Simulation summary

Compound & Theory & Work of separation [J/m²] & Shortest distance across [Å] & Interface dipole [eV] \\
\hline
SiSe$_{2}$(110)/tetragonal BaTiO$_{3}$(100) & r2SCAN+rVV10 & 0.297 & 2.83 & -0.359 \\